DFT results

DFT (PBEsol) predicts that HfNb<sub>2</sub>Sb (Cmcm) has a formation enthalpy of -0.31 eV/atom. vdW-DF3-opt1 predicts that PtPd<sub>2</sub>Te<sub>3</sub>Se<sub>3</sub> (R3) (remark: doubtful: it includes the strain energy of another functional's geometry) has a formation enthalpy of -0.32 eV/atom. DFT (PBEsol) predicts that VRuAg<sub>2</sub> (P4/nmm) has a formation enthalpy of -0.04 eV/atom. DFT (PBEsol) gives Fe<sub>3</sub>NiB<sub>2</sub> (Fmm2) a formation enthalpy of -0.33 eV/atom. r2SCAN meta-GGA gives YMoN<sub>3</sub> (Pmc2<sub>1</sub>) a formation enthalpy of -1.09 eV/atom. PBEsol+D3(BJ) gives LaAu<sub>2</sub>GaSi (P4/nmm) (remark: doubtful: it includes the strain energy of another functional's geometry) a formation enthalpy of -0.76 eV/atom. DFT (PBEsol) gives NaCoF3 (Pnma) (remark: not the ground state) a formation enthalpy of -2.07 eV/atom. DFT (PBEsol) gives CsRb<sub>2</sub>Ag<sub>3</sub>AsP (R3m) a formation enthalpy of -0.33 eV/atom. SCAN+rVV10 gives Sc<sub>3</sub>Ag<sub>3</sub>Te<sub>2</sub>Se<sub>4</sub> (C2/m) a formation enthalpy of -1.10 eV/atom. N12 predicts that La<sub>4</sub>NiPt<sub>5</sub>Mn<sub>2</sub>Si<sub>8</sub> (Fmm2) (remark: doubtful: it includes the strain energy of another functional's geometry) has a formation enthalpy of -1.03 eV/atom. SevenNet-0 (machine-learned potential) gives Mg<sub>4</sub>Mn<sub>3</sub>CdS<sub>4</sub>Te<sub>4</sub> (Cm) a formation enthalpy of -0.76 eV/atom. r2SCAN meta-GGA gives Y<sub>2</sub>CuO<sub>4</sub> (Cmce) a formation enthalpy of -2.96 eV/atom. HSE06 hybrid DFT gives CuAlSeTe (I2<sub>1</sub>2<sub>1</sub>2<sub>1</sub>) a formation enthalpy of -0.65 eV/atom. WC predicts that CaZn2Sn2 (I4/mmm) (remark: doubtful: it includes the strain energy of another functional's geometry) has a formation enthalpy of -0.26 eV/atom. DFT-LDA gives Cr<sub>3</sub>Mn<sub>4</sub> (I4/mmm) (remark: doubtful: it includes the strain energy of another functional's geometry) a formation enthalpy of 0.06 eV/atom. HSE06 hybrid DFT predicts that Ca<sub>2</sub>Pb<sub>4</sub>Se<sub>3</sub>S<sub>3</sub> (Pmmm) has a formation enthalpy of -1.11 eV/atom.